1. KTe2 (space group Pmma), wavelength: 633, thickness: 10: r2SCAN meta-GGA reflectance at 633 nm 61 %, plasmonic quality factor −ε<sub>1</sub>/ε<sub>2</sub> at 633 nm 2.18, CIE 1976 lightness (L*) 82, CIELAB a* 0.00, CIELAB b* 0.0, C* 1
2. Al<sub>3</sub>Ti<sub>8</sub>O<sub>16</sub> (space group P-4m2, tetragonal), wavelength: 633, thickness: 10: r2SCAN meta-GGA reflectance at 633 nm 15 %, plasmonic quality factor −ε<sub>1</sub>/ε<sub>2</sub> at 633 nm 0.00, CIE 1976 lightness (L*) 51, CIELAB a* -9, CIELAB b* 18, C* 20